## amorphous SiO2 with a surface OH density of 4.1 nm⁻², band of the Mo-Cl stretch of Cl bonded to Mo (one mode per cell) at the reacting site before the step O-H* + (O)2MoCl3* → (O)3MoCl2* + HCl (earlier: MoCl5 binds at O-H and loses Cl as HCl, then the grafted group loses Cl as HCl to another O-H), 1.5 nm² cell
rev-vdW-DF2 results
remark: not checked against measurements; one small patch, and a learned potential made the glass; less sure, as it couples to atoms that were held
infrared band strength per cell for out-of-plane polarisation: 39 km/mol

## Si(110) slab with H atoms on the remaining surface sites, band of the antisymmetric deformation of SiH3 bonded to Ge (mixed with the antisymmetric deformation of SiH3 bonded to Si; 2 modes per cell) at the reacting site after the step Si2H6(g) → SiH3* + SiH3* (at two bonded surface atoms (bare Si and bare Ge)), 1.3 nm² cell
GGA-PBEsol results
remark: not checked against measurements; the product may have lower forms
infrared band strength per cell for out-of-plane polarisation: 5.2 km/mol